Calculated properties

Compound  Symmetry  System  experiment  Theory  Remark  Result
AlGaO3  R3c, #161  (11-20) facet, 9.8 Å slab  -  PBEsol+D3(BJ)  doubtful: it includes the strain energy of another functional's geometry  surface energy per unit area 2.39 J/m²
wurtzite ZnO  P63mc  (10-10) surface, 8.4 Å film  bulk ZnO (P63mc): band gap = 3.4 eV (0 K)  DFT (PBEsol)  -  theoretical VBM–CBM gap 1.02 eV
L10 FePt  P4/mmm, #123  (110) facet, 5.7 Å slab  -  WC  -  net magnetic moment μ 1.72 Bohr magnetons per atom
HfZr3Al12  Amm2, #38  -  -  r2SCAN meta-GGA  -  mixing energy relative to ZrAl3 and HfAl3 in the I4/mmm structure 0.271 meV atom⁻¹
TiCoSi  Pnma, #62  (010) facet, 5.5 Å slab  -  MACE-MPA-0 (machine-learned potential)  -  surface energy per unit area 2.65 J/m²
Ti3Se4  P6_3/m, #176  -  -  GFN1-xTB (tight binding)  doubtful: it relaxed to a cell whose proportions differ from the given one's by over 8%  density of states N(E) averaged over approximately EF ± 0.4 eV 2.363 states/eV per atom
GeBiSbTe4  P21/m  -  -  GLLB-SC  -  hole conductivity effective mass (directional harmonic mean) 0.088 m₀
W2GeSi3  Pm, #6  -  -  DFT-LDA  -  density of states N(E) averaged over approximately EF ± 0.4 eV 0.157 states/eV per atom
Y2CuGa8  Cmmm, #65  Al_Ga (site 2 of 3), 1/24 substitution  -  DFT (PBE)  -  density of states N(E) averaged over approximately EF ± 0.4 eV 0.372 states/eV per atom
CsCl-type RuSi  Pm-3m  (110) surface, 4.1 Å film  -  DFT (PBEsol)  -  work function φ 4.86 eV
ZrSnS4  P2/m, #10  2D form, 1L  -  r2SCAN+D3(BJ)  -  cleaving energy 0.30 J/m²
Zn4SnGe3O12  Cm, #8  -  -  MACE-MPA-0 (machine-learned potential)  -  cell volume per atom 15.4 Å^3/atom